{"formula": "graphitic zinc monoxide", "xc": "HSE", "calculated E_gap [eV]": 2.7, "lab value": "ZnO (P63mc): band gap 3.4 eV (298 K)"}
{"formula": "TiLi2N2", "sg": "#51", "xc": "QSGW", "calculated E_gap [eV]": 3.2}
{"formula": "RuMg2F6", "sg": "#136", "xc": "HSE", "calculated E_gap [eV]": 4.0}
{"formula": "Mg4C3N6Cl2", "sg": "#164", "xc": "r2SCAN+rVV10", "calculated E_gap [eV]": 4.5}
{"formula": "Bi2O7Se2", "sg": "#2", "xc": "HSE06+D3", "calculated E_gap [eV]": 4.1}
{"formula": "Mg8B12O25Te", "sg": "#215", "xc": "r²SCAN", "calculated E_gap [eV]": 4.4}
{"formula": "Ga15AuAs15I", "sg": "#6", "xc": "r2SCANh", "calculated E_gap [eV]": 0.9}
{"formula": "Zr2ULi6N6", "sg": "#162", "xc": "HSE", "calculated E_gap [eV]": 0.3}
{"formula": "Bi2Al31Sb15As16", "sg": "#1", "xc": "HSEsol", "calculated E_gap [eV]": 0.8}
{"formula": "Mg12Cd4Se15", "sg": "I-43m", "xc": "HSE", "calculated E_gap [eV]": 3.1}
{"formula": "SrCaSn6", "sg": "R-3m", "xc": "HSE", "calculated E_gap [eV]": 0.0}
{"formula": "Al7Ga8Cu15BiAgTe32", "sg": "#81", "xc": "HSEsol", "calculated E_gap [eV]": 1.4}